DFT results

[PBEsol] chalcopyrite MgSiAs2 (remark: doubtful): average electronic part of the relative permittivity = 10.29, static refractive index n(0) averaged over directions = 3.207
[PBEsol] orthorhombic MgSe (#36): average electronic part of the relative permittivity = 4.754, static refractive index n(0) averaged over directions = 2.180 [lab value: MgSe (rock salt, Fm-3m): refractive index = 2.44 (at 589 nm); MgSe (rock-salt, Fm-3m): electronic permittivity = 5.95]
[PBEsol] B4N3P (Cm) (remark: doubtful): average electronic part of the relative permittivity = 6.922, static refractive index n(0) averaged over directions = 2.631
[r2SCAN] monoclinic K2FrI2Cl (#8): average electronic part of the relative permittivity = 2.645, static refractive index n(0) averaged over directions = 1.626
[PBEsol] monoclinic ScSrTe3 (#12) (remark: doubtful): average electronic part of the relative permittivity = 10.29, static refractive index n(0) averaged over directions = 3.208
[AK13] alpha′-Ga2S3 (#9), at 8 GPa: average electronic part of the relative permittivity = 5.323, static refractive index n(0) averaged over directions = 2.307 [lab value: Ga2S3 (γ, F-43m) at ambient pressure: electronic permittivity = 5.8 (298 K, infrared reflectivity)]
[r2SCAN+D3(BJ)-ATM] orthorhombic Al4ScP3Se3 (#25) (remark: doubtful): average electronic part of the relative permittivity = 6.599, static refractive index n(0) averaged over directions = 2.569
[PBEsol] rhombohedral Al2ScRhS6 (#148): average electronic part of the relative permittivity = 11.90, static refractive index n(0) averaged over directions = 3.449
[PBEsol+U] hexagonal ZnBaOS (#186): average electronic part of the relative permittivity = 4.950, static refractive index n(0) averaged over directions = 2.225, double refraction (ne − no) = -0.217
[r2SCAN+D4] trigonal AgC2N3 (#152): average electronic part of the relative permittivity = 3.618, static refractive index n(0) averaged over directions = 1.902, double refraction (ne − no) = 0.632
[PBEsol] K3NbSeTe3 (R3m) (remark: doubtful): average electronic part of the relative permittivity = 5.873, static refractive index n(0) averaged over directions = 2.423
[PBEsol] AlTaO4 (Cmmm): average electronic part of the relative permittivity = 4.667, static refractive index n(0) averaged over directions = 2.160
[LDA] cubic Ra2NaO6Cl (#225) (remark: doubtful): average electronic part of the relative permittivity = 4.100, static refractive index n(0) averaged over directions = 2.025
[r2SCAN+D3(BJ)-ATM] Sc3In3GaN7 (R3m): average electronic part of the relative permittivity = 8.759, static refractive index n(0) averaged over directions = 2.960
[PBEsol] rhombohedral SnLiNO (#160) (remark: doubtful): average electronic part of the relative permittivity = 5.310, static refractive index n(0) averaged over directions = 2.304
[r2SCAN] RbLi2InBrCl5 (P1): average electronic part of the relative permittivity = 2.557, static refractive index n(0) averaged over directions = 1.599
[r2SCAN] orthorhombic ordered RbLiMg0.5Zn0.5Se2 (#21): average electronic part of the relative permittivity = 4.192, static refractive index n(0) averaged over directions = 2.047
[PBEsol] monoclinic SnSrS2 (#11) (remark: doubtful): average electronic part of the relative permittivity = 12.13, static refractive index n(0) averaged over directions = 3.483
[PBEsol] cubic Be4SeO3 (#215) (remark: doubtful): average electronic part of the relative permittivity = 4.249, static refractive index n(0) averaged over directions = 2.061
[r2SCAN] tetragonal Al3AgAs2Te2 (#115), +1.6% biaxial strain in the (100) plane, other dimensions held (remark: doubtful): average electronic part of the relative permittivity = 8.066, static refractive index n(0) averaged over directions = 2.840
[PBEsol] monoclinic Au3Na2KC6 (#12): average electronic part of the relative permittivity = 4.773, static refractive index n(0) averaged over directions = 2.185
[r2SCAN+D4] Ba2In2O5 (Ima2), -1.2% uniaxial strain along [100]: average electronic part of the relative permittivity = 4.155, static refractive index n(0) averaged over directions = 2.038
[r2SCAN+D3(BJ)] orthorhombic Sn2Ba3O7 (#65), +2% biaxial strain in the (001) plane, other dimensions held: average electronic part of the relative permittivity = 4.038, static refractive index n(0) averaged over directions = 2.010
[r2SCAN] tetragonal HgNa2Se2 (#139), -1.6% biaxial strain in the (001) plane: average electronic part of the relative permittivity = 4.206, static refractive index n(0) averaged over directions = 2.051
[PBEsol] cubic TlPdTiLi (#216) (remark: doubtful): average electronic part of the relative permittivity = 26.33, mean κ_lat (T = 300 K) = 6.041 W m⁻¹ K⁻¹, Tr(κL)/3 at room temperature with zero isotopic mass variance = 6.146 W m⁻¹ K⁻¹, static refractive index n(0) averaged over directions = 5.132
[PBEsol] LaYO2Te (I4mm): average electronic part of the relative permittivity = 7.221, static refractive index n(0) averaged over directions = 2.687, double refraction (ne − no) = -0.304
[PBEsol] Rb6OTe2 (Fm-3m), on the lattice of Cs6OTe2 (remark: doubtful): average electronic part of the relative permittivity = 4.334, static refractive index n(0) averaged over directions = 2.082
[r2SCAN+D4] monoclinic Ba4AsSbBr2 (#10) (remark: doubtful): average electronic part of the relative permittivity = 5.550, static refractive index n(0) averaged over directions = 2.356
[PBEsol] tetragonal PbSiS4 (#82) (remark: doubtful): average electronic part of the relative permittivity = 8.300, static refractive index n(0) averaged over directions = 2.881
[EV93] rhombohedral GaYO3 (#161): average electronic part of the relative permittivity = 4.348, static refractive index n(0) averaged over directions = 2.085, double refraction (ne − no) = -0.068
[r2SCAN+D3(BJ)] monoclinic ordered Mg0.75Cd0.25S0.75Se0.25 (#8): average electronic part of the relative permittivity = 4.263, static refractive index n(0) averaged over directions = 2.065
[r2SCAN] rhombohedral AlGa2BP4 (#160), -2.25% biaxial strain in the (11-20) plane (remark: doubtful): average electronic part of the relative permittivity = 9.068, static refractive index n(0) averaged over directions = 3.011